Calculated properties

According to r²SCAN ΔSCF, a Ga atom (with a share of the trapped electrons; neighbours O at 1.86, 1.88 and 1.89 Å; nearest metal Zn at 2.59 Å; 1.56 Å from the defect) at an O vacancy with one H 2.4 Å away (charge -1; as H on metal; the missing O was bonded to 1 Ga and 2 Zn; the metals nearest to the vacant site are Zn at 1.5 Å, Ga at 1.6 Å, Zn at 1.6 Å, Zn at 3.5 Å and Ga at 3.6 Å) in amorphous InGaZnO4 of low density (5.24 g/cm³) (remark: not checked against measurements; a learned potential made the glass; metals trap two of the electrons, and in HSE06 such forms are almost never as stable as charge +1; without the cell's charged background, about 0.2 eV higher per unit of positive charge) has a core-level Ga 2p binding-energy shift (relative to its element's mean in the defect-free film) of -0.92 eV. According to HSE06 on r²SCAN geometries, an H atom (of a hydroxyl; nearest O at 1.006 and 1.54 Å; its O has Ga at 1.83 Å (which has 4 O), Ga at 1.94 Å (4 O)) at interstitial H (charge +1; as a hydroxyl; nearest metals Ga at 2.3 Å, Ga at 2.4 Å, Ga at 2.4 Å, Ga at 2.5 Å and Ga at 2.9 Å) in amorphous Ga2O3 (remark: such values missed their lab check, which had only other elements; a learned potential made the glass) has a quadrupole coupling C_Q of ²H of 0.169 MHz and a field-gradient asymmetry η of 0.19. According to r²SCAN-D4//ωB97X-D3(BJ), the reactant complex of the gas-phase abstraction Ti(CH3)Cl3 + OH → Ti(CH2)Cl3 + H2O (doublet) (remark: not checked against measurements) has an enthalpy at 298 K relative to the separated reactants of -98.3 kJ/mol. At the r²SCAN ΔSCF on r²SCAN+rVV10 geometries level, a C atom (in C14H20HfO; bonded to 3 C, and to Mo of the surface) of reacted Hf(MeCp)2Me(OMe) (rearranged) on clean Mo(110) (coverage 0.65 per nm²) (remark: not checked against measurements; other products may be lower) shows a core-level C 1s binding-energy shift (relative to C bonded to 3 C and Hf in gaseous Hf(MeCp)2Me(OMe), after adding the adsorbate-free surface's work function) of -1.43 eV, an initial-state part of the C 1s shift (relative to C bonded to 3 C and Hf in gaseous Hf(MeCp)2Me(OMe), after adding the adsorbate-free surface's work function) of 1.29 eV and a final-state (screening) part of the C 1s shift (relative to C bonded to 3 C and Hf in gaseous Hf(MeCp)2Me(OMe), after adding the adsorbate-free surface's work function) of -2.72 eV.